With HSE06 at r2SCAN's lattice, we obtain for N on Si's site next to S on Si's site in diamond cubic Si (Fd-3m) (charge +1, C3v symmetry, local vibrational mode: the only one, 2-fold degenerate) a harmonic vibrational frequency (64-site supercell, single k-point) of 698 1/cm.
With rev-vdW-DF2, we obtain for the band of the C-H stretch of CH3 bonded to C (the 3rd highest in wavenumber of 3 such; one mode per cell) at the reacting site after the step Hf(NEtMe)4 → Hf(NEtMe)3* + NEtMe* on bare β-Si3N4(0001) (1.5 nm² cell) (remark: such values missed their lab check in r2SCAN+rVV10; the product may have lower forms) a wave number (harmonic) of 2825 1/cm.
With r2SCAN+rVV10, we obtain for the band of the Si-O stretch of O bonded to Hf and Si (mixed with the symmetric Hf-O stretch of O bonded to Hf and Si; motion of the slab's own bonds; the highest in wavenumber of 3 such; one mode per cell) at the reacting site after the step O-H* + (O)2HfCl2* → (O)3HfCl* + HCl (earlier: HfCl4 binds at O-H and loses Cl as HCl, then the grafted group loses Cl as HCl to another O-H) on amorphous SiO2 with 4.1 OH per nm² (1.5 nm² cell) (remark: such values missed their lab check in r2SCAN+rVV10; one small patch, and a learned potential made the glass; the product may have lower forms) a wave number (harmonic) of 1096 1/cm and a harmonic frequency with H replaced by D of 1096 1/cm.
With HSE06 at r2SCAN's lattice, we obtain for a C_O-Sc_Hf pair in monoclinic hafnium oxide (P21/c) (charge +3, at a 3-fold site of O, C1 symmetry, local vibrational mode: the highest of 3, mainly a stretch of O-C) (remark: its lab check passed, but had no case like this) a wave number within the harmonic approximation of 1315 1/cm.